Computed values

crystal	symmetry	case	functional	remark	result
alpha-MnSO4	-	-3.6% biaxial strain in the (001) plane, other dimensions held	PET-OMat-S (machine-learned potential)	-	energy relative to the unstrained cell 18.70 meV/atom; mean in-plane stress, positive in tension -7.059 GPa
TiTaNbMo6 intermetallic	P312, no. 149	-1.5% biaxial strain in the (0001) plane	MACE-MPA-0 (machine-learned potential)	-	energy relative to the unstrained cell 7.068 meV/atom; mean in-plane stress, positive in tension -4.639 GPa
Ba2UP2O10	C2/m, no. 12	+0.75% biaxial strain in the (100) plane	PET-MAD-S 1.6 (machine-learned potential)	-	energy relative to the unstrained cell 0.475 meV/atom; mean in-plane stress, positive in tension 0.641 GPa
Ga6P2AsSb3	P3m1, no. 156	-1% biaxial strain in the (0001) plane	PET-MAD-S 1.6 (machine-learned potential)	-	energy relative to the unstrained cell 2.082 meV/atom; mean in-plane stress, positive in tension -1.357 GPa
bixbyite In2O3	Ia-3, no. 206	-0.75% biaxial strain in the (111) plane	DFT-r2SCAN	-	energy relative to the unstrained cell 1.358 meV/atom; mean in-plane stress, positive in tension -1.971 GPa
Ru7Al intermetallic	Fm-3m, no. 225	+4.5% shear strain between [110] and [001]	PET-MAD-S 1.6 (machine-learned potential)	-	energy relative to the unstrained cell 13.98 meV/atom; shear stress 7.197 GPa
calcium indium oxide (Ca6In2O)	Fm-3m, no. 225	+1% biaxial strain in the (110) plane	SevenNet-0 (machine-learned potential)	-	energy relative to the unstrained cell 1.044 meV/atom; mean in-plane stress, positive in tension 0.580 GPa
Cd4ZnHgSe5Te	Cm, no. 8	+3% uniaxial strain along [001], other dimensions held	DFT-r2SCAN	-	energy relative to the unstrained cell 5.190 meV/atom; uniaxial stress, positive in tension 2.070 GPa
LiMgCu12Al2	Imm2	+1.6% biaxial strain in the (010) plane, other dimensions held	PET-OMat-S (machine-learned potential)	-	energy relative to the unstrained cell 5.144 meV/atom; mean in-plane stress, positive in tension 4.018 GPa
SiS	Cmc21	+2.25% uniaxial strain along [100], other dimensions held	r2SCAN+D3(BJ)	-	energy relative to the unstrained cell 6.072 meV/atom; uniaxial stress, positive in tension 3.846 GPa
Nb3GeO6	P6322, no. 182	+1.6% biaxial strain in the (0001) plane, other dimensions held	SevenNet-l3i5 (machine-learned potential)	-	energy relative to the unstrained cell 7.339 meV/atom; mean in-plane stress, positive in tension 5.291 GPa
TaMoReSe6	Cm	+0.75% shear strain between [001] and [010]	SevenNet-0+D3(BJ) (machine-learned potential)	-	energy relative to the unstrained cell 0.049 meV/atom; shear stress 0.103 GPa
MgCdSSe	R3m, no. 160	-0.75% uniaxial strain along [0001]	DFT-PBEsol	-	energy relative to the unstrained cell 0.277 meV/atom; uniaxial stress, positive in tension -0.465 GPa
vanadium molybdenum oxide (V2MoO6)	P-31m, no. 162	+2.4% biaxial strain in the (0001) plane	CHGNet 0.3.0 (machine-learned potential)	-	energy relative to the unstrained cell -3.525 meV/atom; mean in-plane stress, positive in tension 4.654 GPa
La12PdAuIn4 intermetallic	P-62m, no. 189	-2.25% biaxial strain in the (0001) plane	DFT-PBEsol	doubtful	energy relative to the unstrained cell 4.899 meV/atom
Pb3P2Se6	P-3, no. 147	+1% uniaxial strain along [1-100]	SevenNet-l3i5 (machine-learned potential)	-	energy relative to the unstrained cell 0.187 meV/atom; uniaxial stress, positive in tension 0.207 GPa